Calculated properties

According to r2SCAN, polar orthorhombic (Pca21) HfO2 with Al on 6.25% of the cation sites, Ti on 3.12% of the cation sites and compensating vacancies on 1.56% of the O sites (stress-free, one quasi-random Hf29Al2TiO63 cell, single domain, axis 1 the long one and 3 along the polarization as counted from fluorite) (remark: not checked against measurements; uncertain, as one strain is very soft) has a 33 component of the piezoelectric strain tensor d of -2.0 pm/V, a 31 component of the piezoelectric strain tensor d of -11.6 pm/V, a 32 component of the piezoelectric strain tensor d of -1.6 pm/V, a 15 component of the piezoelectric strain tensor d of -13.3 pm/V and a 24 component of the piezoelectric strain tensor d of 13.3 pm/V. At the LAK level, intermetallic CuAuSn (I4/mmm, no. 139) (DFT-r2SCAN optimised crystal structure) shows an average Fermi velocity of 12.0 ×10⁵ m/s. According to LAK on r²SCAN geometries, an O atom (bonded to 3 In and 1 Zn; 2.81 Å from the defect) at an O vacancy holding one H (charge -1; as H on metal; the missing O was bonded to 3 In and 1 Zn; nearest metals Zn at 1.6 Å, In at 2.1 Å, In at 2.2 Å, In at 3.6 Å and In at 3.7 Å) in non-crystalline In–Ga–Zn oxide with [In]:[Ga]:[Zn] = 4:1:1 (remark: such values missed their lab check; a learned potential made the glass; it may ionize in a larger cell; metals trap two of the electrons, and in HSE06 such forms are almost never as stable as charge +1; includes a lasting rearrangement of the glass) has a ¹⁷O C_Q of 4.07 MHz. According to r²SCAN+rVV10, a periodic anatase TiO2/GeO2 (001) heterostructure (layers alternately 3 and 1 cation planes thick, unstressed cell, SG P-4m2) (remark: not checked against measurements) has a computed E_gap of 2.40 eV. According to HSE06-D3(BJ)//r²SCAN+rVV10, HfCl4 adsorbed on non-crystalline SiO2 with an areal fluorine density of 4.1 atoms nm⁻² (supercell area of 1.45 nm²) (remark: not checked against measurements; one patch of a glass that a learned potential made; the slab has a lower form) has a molecular adsorption energy (negative if bound) of -0.74 eV. At the RPBE//rev-vdW-DF2 level, MoO(CH2CHCH2)(a) → MoO(a) + CH2CHCH2(a) on the molybdenum (110) surface (remark: no saddle, as the path falls straight to the products) shows a top of the proposed energy profile, referenced to the adsorbed reactant of 1.29 eV. According to LAK on r²SCAN geometries, an O atom (bonded to 3 In; 3.14 Å from the defect) at an O vacancy holding one H (charge -1; as H on metal; the missing O was bonded to 1 In, 1 Ga and 2 Zn; nearest metals Zn at 1.6 Å, In at 2.0 Å, In at 2.2 Å, Zn at 2.3 Å and Ga at 3.0 Å) in amorphous In-Ga-Zn oxide (In:Ga:Zn = 4:2:3) (remark: such values missed their lab check; a learned potential made the glass; it may ionize in a larger cell; metals trap two of the electrons, and in HSE06 such forms are almost never as stable as charge +1) has a ¹⁷O C_Q of 5.30 MHz. At the transition-state theory on HSE06-D3(BJ)//r²SCAN+rVV10 level, the reaction aniline → NHPh* + H* (by N-H scission, opening one of the surface's Si-Si bonds) on Si(100)-2×1:Cl, with a single Cl on every dimer atom (supercell area 1.18 nm², p_gas = 10 Pa) (remark: r2SCAN+rVV10 missed its lab check on sticking probabilities; with estimated vibrations) shows a log k (base 10, k in s⁻¹) for the surface reaction from the adsorbed state at 250 °C of -2.9. At the HSE06-D3(BJ) on r²SCAN+rVV10 geometries level, a bilayer of α-In2Se3 (fourfold side up) on α-In2Se3 (fourfold side down) in AbBcA AcBbA stacking (under +2% biaxial strain, stacking listed bottom to top, anions in uppercase) (remark: not checked against measurements; sensitive to the layer spacing, which this method didn't relax) shows a relative energy ΔE (reference: AbBcA BaCcB stacking) of 177.30 meV per unit cell. According to CCSD(T)//PBE0-D3(BJ), the gas-phase reaction Al(N(CH3)2)2(dmap) → Al(N(CH3)2)(dmap) + N(CH3)2 (dmap: 1-dimethylamino-2-propoxide) (remark: not checked against measurements) has a 298 K enthalpy of reaction of 399.3 kJ mol⁻¹. According to r²SCAN ΔSCF on r²SCAN+rVV10 geometries, a Zr atom (bonded to 4 Cl, and to 2 N of the surface) of intact adsorbed ZrCl4 on amorphous Si3N4 bearing 4.3 NH2 groups and 4.3 NH groups per square nanometer (0.86 nm⁻² coverage) (remark: its lab check passed, but had no case like this; one small patch, and a learned potential made the glass; the surface is metastable, as it has a lower form; its calibration, in a metal, may not carry over; less sure, as electrons probably drifted into a level that the hole pulls down; less sure for a transition metal in a compound) has a Zr 3d5/2 core ionization energy (relative to the vacuum level of the surface with no adsorbate, calibrated using one experimental peak) of 186.22 eV. At the r²SCAN+rVV10 level, RuO4 adsorbed on W(110), with half a layer of O in threefold hollows (2×1) (coverage 0.88 per nm², reacted: split into RuO2 (on W) and 2 × O (on W), 2 Ru-O bonds opened) (remark: not checked against measurements; other products may be lower) shows an adsorption energy of the reacted state relative to the gas-phase molecule (negative if exothermic) of -10.00 eV. According to harmonic transition-state theory on optB88-vdW//rev-vdW-DF2, the reaction N2O* → NO* + N* on Cu(111) (remark: the same calculation in rev-vdW-DF2 missed its lab check on barriers) has a base-10 logarithm of the forward reaction rate constant in s⁻¹ at 200 °C of -3.4, a base-10 logarithm of the forward reaction rate constant in s⁻¹ at 300 °C of -1.0, a base-10 logarithm of the forward reaction rate constant in s⁻¹ at 400 °C of 0.8, a lg(k_rev/s⁻¹) at 300 °C, site-normalised, unit coverages of 8.8 and a log10 of the fraction of gas-phase collisions with the surface that lead to reaction at 300 °C of -13.5. At the r²SCAN on rescaled RPBE geometries level, O at an interstitial site in Co (Fm-3m, no. 225) (FM order, H2O/H2 atmosphere with 1 bar of each gas, with compound formation suppressed) (remark: the same calculation in RPBE missed its lab check on heats of solution; this functional tends to overestimate metals' moments) shows a log10 of the equilibrium concentration of dissolved O in atoms per host atom at 100 °C of -29.1, a log10 of the equilibrium concentration of dissolved O in atoms per host atom at 400 °C of -17.0 and a log10 of the equilibrium concentration of dissolved O in atoms per host atom at 800 °C of -11.3. At the B2GP-PLYP-D3(BJ)//ωB97X-D3(BJ) level, the loss of SH from Zr(SH)2 to give Zr(SH) in the gas phase (remark: not checked against measurements; a ground state's spin is unsure) shows a ΔE_diss(0 K) of 4.20 eV. At the harmonic transition-state theory on r²SCAN+rVV10//rev-vdW-DF2 level, the reaction Al(N(CH3)2)3* → Al(N(CH3)2)2* + N(CH3)2* on Al-terminated Al3Ta(110) (remark: the same calculation in rev-vdW-DF2 missed its lab check on barriers) shows a base-10 logarithm of the forward reaction rate constant in s⁻¹ at 200 °C of 4.2, a base-10 logarithm of the forward reaction rate constant in s⁻¹ at 300 °C of 5.6, a base-10 logarithm of the forward reaction rate constant in s⁻¹ at 400 °C of 6.7, a lg(k_rev/s⁻¹) at 300 °C, site-normalised, unit coverages of 4.9 and a log10 of the fraction of gas-phase collisions with the surface that lead to reaction at 300 °C of 0.0. At the optB88-vdW//r²SCAN+rVV10 level, the reaction [C2H5S]* + Ru(EtCp)2 → EtCp* + [C2H5S]Ru(EtCp) (Ru(EtCp)2 = bis(ethylcyclopentadienyl)ruthenium) at a full inhibitor layer of ethanethiol (bound by EtSH → C2H5S* + ½ H2; 6.3 per nm²), less one molecule per cell, on bare Ru(0001) surface (supercell area of 1.57 nm²) (remark: not checked against measurements; from a constrained structure, not a true saddle) shows a saddle-point energy relative to the isolated reactants of 4.43 eV and an activation barrier from the adsorbed state of 5.21 eV. According to PBEsol ΔSCF on r²SCAN+rVV10 geometries, a Si atom (bonded to 3 C and N) of intact adsorbed SiMe3(NMe2) on bare AlN (10-10) substrate (1.08 nm⁻² coverage) (remark: its lab check passed, but had no case like this; at best metastable, as a reacted form is lower) has a Si 2p3/2 core ionization energy (relative to the vacuum level of the surface with no adsorbate, calibrated using one experimental peak) of 106.08 eV. According to HSE06, Sc/F co-substituted polar orthorhombic HfO2, Sc at 3.12% of the cation sublattice and F at 1.56% of the anion sublattice (stress-free, Hf31ScO63F SQS supercell, one configuration) (remark: not checked against measurements) has a VRH bulk modulus of 219 GPa and a Hill shear modulus, GH of 118 GPa. At the DD-r²SCAN level, a defect pair of In-site Sn and a Zn-on-Ga antisite defect in indium gallium zinc oxide (InGaZnO4) (P2/m, no. 10) (ordered cations, ground-state configuration in each charge state) (remark: the supercell may bias an open shell's anisotropy; not checked against measurements) shows a strain derivative of the defect formation energy, dE_f/dε, for biaxial tension in the (001) plane, q = +1, EF at the VBM of 71 meV/% and a strain coefficient of the formation energy for uniaxial stress along [100], tension positive, charge state q = +1, EF = VBM of 11 meV/%. According to ωB97M(2)//PBE0-D3(BJ), the gas-phase reaction HfBr(NMe2)3 → Hf(NMe2)3 + Br (remark: not checked against measurements) has an enthalpy of bond dissociation at 298 K of 487.3 kJ mol⁻¹. At the ωB97M-V//r²SCAN+rVV10 level, the reaction Mg* + 2 F* + Sn(acac)2(g) → Mg vacancy + MgF(acac)(g) + SnF(acac)(g) at a top Mg atom (originally bonded to 5 F) on MgF2(110) (cell area 1.58 nm²) (remark: r2SCAN+rVV10 missed its lab check on which materials etch) shows an overall ΔE per removed atom of 4.90 eV. At the r2SCAN level, a Si dangling bond (backed by three Si, a model of the Pb1 centre) near the interface of SiO2 on Si(001) (model 3) (1.0 Å into the Si from interface 1, total charge 0, reaction: Si-H → bare Si + H in a nearby bond) (remark: one path at one site in one model; only H's modes are counted; the same calculation in HSE06 missed its lab check) shows a ZPE correction to Ea,fwd with ordinary hydrogen (protium) of -0.065 eV, a zero-point energy correction to the forward activation energy, with deuterium of -0.046 eV, a ZPE(transition state) − ZPE(final state) for hydrogen of -0.050 eV, a zero-point energy correction to the reverse barrier for deuterium of -0.035 eV, a ΔZPE of reaction for H of -0.016 eV and a ΔZPE of reaction for D of -0.011 eV. At the RPBE//rev-vdW-DF2 level, the reaction SiI3N(CH3)2* → SiI2N(CH3)2* + I* on Si-terminated tetragonal MoSi2(112) (remark: the reactant is unbound in this method, so this means little) shows an Ea from the adsorbed reactant of 0.32 eV.